ordered ScAl0.75In0.25O3 (P-1)
functional: DFT-PBEsol
harmonic mean of the directional hole effective masses: 1.850 m_e
G_H: 96.56 GPa
E_Hill: 249.3 GPa
ω_max(Γ) of the simulation cell: 706.3 cm-1
Voigt-Reuss-Hill Poisson ratio ν_VRH: 0.291
polycrystalline longitudinal sound velocity: 8.309 km s⁻¹

Ag2LiInBr2Cl4 (P1)
functional: vdW-DF-C09
remark: doubtful
harmonic mean of the directional hole effective masses: 2.139 m_e